Simulation summary

With PET-MAD-S 1.6 (machine-learned potential), we obtain for TaNbGe4 [P2] a formation energy from the elements of -0.26 eV/atom.
With PET-OMat-S (machine-learned potential), we obtain for Cs2MnNiI6 [P-3m1] a formation energy from the elements of -0.93 eV/atom.
Calculations on Ca1 Cd1 In10 [No. 191] with LDA yield a formation energy from the elements of 0.04 eV/atom.
Calculations on Al1 Ga3 P2 Sb2 [No. 24] with PET-OMat-S (machine-learned potential) yield a formation energy from the elements of -0.24 eV/atom.
With rSCAN, we obtain for Co2 Fe3 Pt1 [No. 65] (remark: doubtful: it includes the strain energy of another functional's geometry) a formation energy from the elements of -0.17 eV/atom.
Calculations on Ba1 Hf2 O6 Sr1 [No. 123] with PBE yield a formation energy from the elements of -3.38 eV/atom.
With PET-OMat-S (machine-learned potential), we obtain for Ni2 Pd1 Ru2 Si10 [No. 160] a formation energy from the elements of -0.31 eV/atom.
Calculations on Mo1 N8 Nb7 [No. 25] with rev-vdW-DF2 (remark: doubtful: it includes the strain energy of another functional's geometry) yield a formation energy from the elements of -1.23 eV/atom.